* pre-reactive complex for gas-phase ligand exchange between MoOF4 and AlH3 to form MoH(O)F3 and AlH2F, S = 0: ωB97X-D3(BJ) relative entropy at 298 K and 1 bar (vs. separated reactants) -144.2 J/(mol K), length of the extra molybdenum-aluminum bond connecting the two reaction partners 2.82 Å, order of the additional molybdenum-aluminum bond between the two reacting species from Mayer analysis 0.28, length of the extra oxygen-aluminum bond connecting the two reaction partners 1.87 Å, order of the additional oxygen-aluminum bond between the two reacting species from Mayer analysis 0.60, Hirshfeld charge of the first reactant fragment -0.05 e
* the reactant complex of the gas-phase protolysis Cu(Me-amd) + HI → CuI + HMe-amd, singlet; HMe-amd: N,N'-dimethylacetamidine, Me-amd: N,N'-dimethylacetamidinate: ωB97X-D3(BJ) relative entropy at 298 K and 1 bar (vs. separated reactants) -143.5 J/(mol K), length of the extra copper-hydrogen bond connecting the two reaction partners 1.52 Å, order of the additional copper-hydrogen bond between the two reacting species from Mayer analysis 0.48, Hirshfeld charge of the first reactant fragment 0.08 e
* pre-reactive complex for gas-phase ligand exchange between MoO2I2 and BH3 to form MoH(O)2I and BH2I, S = 0: ωB97X-D3(BJ) relative entropy at 298 K and 1 bar (vs. separated reactants) -146.9 J/(mol K), length of the extra molybdenum-boron bond connecting the two reaction partners 2.39 Å, order of the additional molybdenum-boron bond between the two reacting species from Mayer analysis 0.27, length of the extra oxygen-boron bond connecting the two reaction partners 1.46 Å, order of the additional oxygen-boron bond between the two reacting species from Mayer analysis 0.87, Hirshfeld charge of the first reactant fragment 0.10 e
* reactant complex of the gas-phase reaction Ru(chd)(CO)2 + Si(NH2)(OSiH3)3 → RuH(NHSi(OSiH3)3)(chd)(CO)2, singlet; second reactant: a molecular model of an amino group on oxide; surface modeled: silicon oxynitride; chd: 1,3-cyclohexadiene: ωB97X-D3(BJ) relative entropy at 298 K and 1 bar (vs. separated reactants) -225.2 J/(mol K), length of the extra ruthenium-silicon bond connecting the two reaction partners 2.39 Å, order of the additional ruthenium-silicon bond between the two reacting species from Mayer analysis 0.73, length of the extra ruthenium-hydrogen bond connecting the two reaction partners 1.64 Å, order of the additional ruthenium-hydrogen bond between the two reacting species from Mayer analysis 0.56, Hirshfeld charge of the first reactant fragment 0.20 e
* product complex for the gas-phase abstraction reaction MoO2Br2 + CH3 → MoO2Br + CH3Br, doublet state: ωB97X-D3(BJ) relative entropy at 298 K and 1 bar (vs. separated reactants) -123.9 J/(mol K), Hirshfeld charge of the first reactant fragment -0.18 e, integrated spin density on the atoms of reactant 1 0.98
* pre-reactive complex for gas-phase ligand exchange between SiCl(CH3)3 and BH3 to form SiH(CH3)3 and BH2Cl, S = 0: ωB97X-D3(BJ) relative entropy at 298 K and 1 bar (vs. separated reactants) -117.3 J/(mol K), Hirshfeld charge of the first reactant fragment 0.27 e
* product complex of the gas-phase reaction Si(CH3)2(N(CH3)2)2 + Si(OH)2(OSiH3)2 → Si(CH3)2(N(CH3)2)(OSi(OH)(OSiH3)2) + HN(CH3)2, singlet; second reactant: a molecular model of a geminal silanol; surface modeled: silica: ωB97X-D3(BJ) relative entropy at 298 K and 1 bar (vs. separated reactants) -215.7 J/(mol K), Hirshfeld charge of the first reactant fragment 0.27 e
* the reactant complex of the gas-phase reaction Mo(MeCp)(CO)(NO) + cyclo[NHSiH2NHSiH2] → MoH(cyclo[NSiH2NHSiH2])(MeCp)(CO)(NO), singlet; second reactant: a molecular model of a silazane ring of two Si; surface modeled: silicon nitride: ωB97X-D3(BJ) (remark: a structure keeps a stray imaginary mode) relative entropy at 298 K and 1 bar (vs. separated reactants) -184.0 J/(mol K)
* reaction intermediate of Pt(PF3)3 + H2 → PtH2(PF3)3 (oxidative addition, gas phase), S = 0, new bonds formed and old bonds not yet broken: ωB97X-D3(BJ) relative entropy at 298 K and 1 bar (vs. separated reactants) -97.2 J/(mol K), Hirshfeld charge of the first reactant fragment -0.04 e
* the reactant complex of the gas-phase ligand exchange AlH(CH3)2 + AlI3 → Al(CH3)2I + AlHI2, singlet: ωB97X-D3(BJ) relative entropy at 298 K and 1 bar (vs. separated reactants) -183.7 J/(mol K), r(Al–Al) for the extra bond between the two reactant fragments 2.82 Å, Al-Al Mayer index, additional bond between the reaction partners 0.16, length of the extra carbon-aluminum bond connecting the two reaction partners 2.06 Å, order of the additional carbon-aluminum bond between the two reacting species from Mayer analysis 0.76, Hirshfeld charge of the first reactant fragment 0.04 e
* reactant complex of the gas-phase oxidative addition CoCp(CO) + SiH2Cl2 → CoH(SiHCl2)Cp(CO), spin triplet: ωB97X-D3(BJ) relative entropy at 298 K and 1 bar (vs. separated reactants) -142.8 J/(mol K), length of the extra cobalt-chlorine bond connecting the two reaction partners 2.71 Å, order of the additional cobalt-chlorine bond between the two reacting species from Mayer analysis 0.18, Hirshfeld charge of the first reactant fragment -0.09 e, integrated spin density on the atoms of reactant 1 1.94
* an intermediate of the gas-phase ligand exchange MoO2Br2 + Al(N(CH3)2)3 → MoO2(N(CH3)2)Br + Al(N(CH3)2)2Br, singlet, with both the old and the new bonds: ωB97X-D3(BJ) relative entropy at 298 K and 1 bar (vs. separated reactants) -190.6 J/(mol K), Hirshfeld charge of the first reactant fragment -0.06 e
* reactant complex of the gas-phase abstraction Ir(EtCp)(cod) + OH → Ir(cyclo[C(CH2CH2)CHCHCHCH])(cod) + H2O, doublet; cod: 1,5-cyclooctadiene: ωB97X-D3(BJ) relative entropy at 298 K and 1 bar (vs. separated reactants) -133.2 J/(mol K), length of the extra iridium-oxygen bond connecting the two reaction partners 2.18 Å, order of the additional iridium-oxygen bond between the two reacting species from Mayer analysis 0.67, Hirshfeld charge of the first reactant fragment 0.30 e, integrated spin density on the atoms of reactant 1 0.80
* reactant complex of the gas-phase ligand exchange MoH2Cp2 + AlCl3 → MoH2CpCl + AlCpCl2, S = 0: ωB97X-D3(BJ) relative entropy at 298 K and 1 bar (vs. separated reactants) -183.0 J/(mol K), length of the extra molybdenum-aluminum bond connecting the two reaction partners 2.72 Å, order of the additional molybdenum-aluminum bond between the two reacting species from Mayer analysis 0.45, length of the extra hydrogen-aluminum bond connecting the two reaction partners 1.95 Å, order of the additional hydrogen-aluminum bond between the two reacting species from Mayer analysis 0.21, Hirshfeld charge of the first reactant fragment 0.52 e
* reactant complex of the gas-phase ligand exchange Ir(C2H4)2Cp + AlH3 → IrH(C2H4)2 + AlH2Cp, S = 0: ωB97X-D3(BJ) relative entropy at 298 K and 1 bar (vs. separated reactants) -167.6 J/(mol K), length of the extra iridium-aluminum bond connecting the two reaction partners 2.71 Å, order of the additional iridium-aluminum bond between the two reacting species from Mayer analysis 0.39, length of the extra carbon-aluminum bond connecting the two reaction partners 2.76 Å, order of the additional carbon-aluminum bond between the two reacting species from Mayer analysis 0.13, Hirshfeld charge of the first reactant fragment 0.41 e
* complex of Ga(CH3)2Cl with Al(CH3)Cl2 formed when Ga(CH3)3 and AlCl3 exchange ligands in the gas phase, S = 0: ωB97X-D3(BJ) relative entropy at 298 K and 1 bar (vs. separated reactants) -161.1 J/(mol K), length of the extra gallium-chlorine bond connecting the two reaction partners 2.40 Å, order of the additional gallium-chlorine bond between the two reacting species from Mayer analysis 0.47, Hirshfeld charge of the first reactant fragment 0.04 e
* intermediate of the gas-phase ligand exchange Sc(MeCp)3 + AlH3 → ScH(MeCp)2 + AlH2(MeCp), S = 0, new bonds formed and old bonds not yet broken: ωB97X-D3(BJ) relative entropy at 298 K and 1 bar (vs. separated reactants) -154.7 J/(mol K), length of the extra scandium-aluminum bond connecting the two reaction partners 3.32 Å, order of the additional scandium-aluminum bond between the two reacting species from Mayer analysis 0.23, Hirshfeld charge of the first reactant fragment 0.20 e
* the reactant complex of the gas-phase ligand exchange WF6 + AlH3 → WHF5 + AlH2F, singlet: ωB97X-D3(BJ) relative entropy at 298 K and 1 bar (vs. separated reactants) -98.5 J/(mol K), Hirshfeld charge of the first reactant fragment 0.22 e
* pre-reactive complex for gas-phase ligand exchange between TaF5 and AlH(CH3)2 to form TaHF4 and Al(CH3)2F, S = 0: ωB97X-D3(BJ) relative entropy at 298 K and 1 bar (vs. separated reactants) -179.7 J/(mol K), length of the extra tantalum-carbon bond connecting the two reaction partners 2.34 Å, order of the additional tantalum-carbon bond between the two reacting species from Mayer analysis 0.66, Hirshfeld charge of the first reactant fragment -0.08 e
* reactant-complex minimum on the gas-phase potential energy surface for the silylation ScCl3 + Si2H6 → Sc(SiH3)Cl2 + SiH3Cl, S = 0: ωB97X-D3(BJ) relative entropy at 298 K and 1 bar (vs. separated reactants) -139.7 J/(mol K), length of the extra scandium-hydrogen bond connecting the two reaction partners 2.05 Å, order of the additional scandium-hydrogen bond between the two reacting species from Mayer analysis 0.25, Hirshfeld charge of the first reactant fragment -0.17 e
* the reactant complex of the gas-phase abstraction Al(CH3)3 + CH3 → Al(CH2)(CH3)2 + CH4, doublet: ωB97X-D3(BJ) relative entropy at 298 K and 1 bar (vs. separated reactants) -124.6 J/(mol K), length of the extra aluminum-carbon bond connecting the two reaction partners 2.50 Å, order of the additional aluminum-carbon bond between the two reacting species from Mayer analysis 0.35, Hirshfeld charge of the first reactant fragment -0.17 e, integrated spin density on the atoms of reactant 1 0.17
* pre-reaction complex of the gas-phase protolysis MoF5 + HI → MoF4I + HF, doublet state: ωB97X-D3(BJ) relative entropy at 298 K and 1 bar (vs. separated reactants) -130.5 J/(mol K), Hirshfeld charge of the first reactant fragment -0.26 e, integrated spin density on the atoms of reactant 1 0.99
* reactant complex of the gas-phase reaction Ru(C2H5)Cp(CO) + B(OH)(OSiH3)2 → RuH(OB(OSiH3)2)(C2H5)Cp(CO), singlet; second reactant: a molecular model of boron's hydroxyl; surface modeled: silica: ωB97X-D3(BJ) relative entropy at 298 K and 1 bar (vs. separated reactants) -173.5 J/(mol K), Hirshfeld charge of the first reactant fragment 0.10 e
* pre-reactive complex for gas-phase ligand exchange between IrCl3 and BH3 to form IrHCl2 and BH2Cl, spin triplet: ωB97X-D3(BJ) relative entropy at 298 K and 1 bar (vs. separated reactants) -151.7 J/(mol K), length of the extra iridium-boron bond connecting the two reaction partners 2.09 Å, order of the additional iridium-boron bond between the two reacting species from Mayer analysis 0.80, Hirshfeld charge of the first reactant fragment -0.01 e, integrated spin density on the atoms of reactant 1 2.00
* the product complex of the gas-phase ligand exchange AlF3 + AlH(CH3)2 → AlHF2 + Al(CH3)2F, singlet: ωB97X-D3(BJ) relative entropy at 298 K and 1 bar (vs. separated reactants) -170.9 J/(mol K), length of the extra fluorine-aluminum bond connecting the two reaction partners 1.86 Å, order of the additional fluorine-aluminum bond between the two reacting species from Mayer analysis 0.52, Hirshfeld charge of the first reactant fragment -0.08 e
* an intermediate of the gas-phase abstraction NiCl2 + SiH3 → NiCl + SiH3Cl, doublet, with both the old and the new bonds: ωB97X-D3(BJ) relative entropy at 298 K and 1 bar (vs. separated reactants) -133.2 J/(mol K), length of the extra nickel-silicon bond connecting the two reaction partners 2.73 Å, order of the additional nickel-silicon bond between the two reacting species from Mayer analysis 0.19, Hirshfeld charge of the first reactant fragment -0.22 e, integrated spin density on the atoms of reactant 1 1.01
* an intermediate of the gas-phase ligand exchange MoCp(CO)2(NO) + AlCl3 → MoCl(CO)2(NO) + AlCpCl2, singlet, with both the old and the new bonds: ωB97X-D3(BJ) relative entropy at 298 K and 1 bar (vs. separated reactants) -189.3 J/(mol K), length of the extra molybdenum-chlorine bond connecting the two reaction partners 2.62 Å, order of the additional molybdenum-chlorine bond between the two reacting species from Mayer analysis 0.44, Hirshfeld charge of the first reactant fragment 0.09 e
* gas-phase association complex of Al(CH3)3 and Si(NH2)4 preceding formation of Al(NHSi(NH2)3)(CH3)2 with loss of CH4, singlet; second reactant: a molecular model of an amino group; surface modeled: silicon nitride: ωB97X-D3(BJ) relative entropy at 298 K and 1 bar (vs. separated reactants) -167.6 J/(mol K), Hirshfeld charge of the first reactant fragment -0.29 e
* complex of Al(C2H5)F2 with Al(C2H5)2F formed when AlF3 and Al(C2H5)3 exchange ligands in the gas phase, S = 0: ωB97X-D3(BJ) relative entropy at 298 K and 1 bar (vs. separated reactants) -174.0 J/(mol K), length of the extra fluorine-aluminum bond connecting the two reaction partners 1.86 Å, order of the additional fluorine-aluminum bond between the two reacting species from Mayer analysis 0.53, Hirshfeld charge of the first reactant fragment -0.08 e
* reactant complex of the gas-phase reaction CH3CH2SH + Si(OH)3(Si(OH)3) → SiH(OH)3 + Si(OH)3(SCH2CH3), singlet; second reactant: a molecular model of an oxygen vacancy, which is an Si-Si bond; surface modeled: silica: ωB97X-D3(BJ) relative entropy at 298 K and 1 bar (vs. separated reactants) -171.3 J/(mol K), Hirshfeld charge of the first reactant fragment 0.06 e
* reactant complex of the gas-phase oxidative addition Ir(EtCp) + CH3OH → IrH(CH3O)(EtCp), spin triplet: ωB97X-D3(BJ) relative entropy at 298 K and 1 bar (vs. separated reactants) -167.0 J/(mol K), Hirshfeld charge of the first reactant fragment -0.22 e, integrated spin density on the atoms of reactant 1 1.93
* intermediate of the gas-phase reaction Hf(CH3O)(MeCp)2(CH3) + cyclo[NHSiH2NHSiH2] → Hf(NHSiH2NHSiH2OCH3)(MeCp)2(CH3), singlet, with both the old and the new bonds; second reactant: a molecular model of a silazane ring of two Si; surface modeled: silicon nitride: ωB97X-D3(BJ) (remark: a structure keeps a stray imaginary mode) relative entropy at 298 K and 1 bar (vs. separated reactants) -225.0 J/(mol K)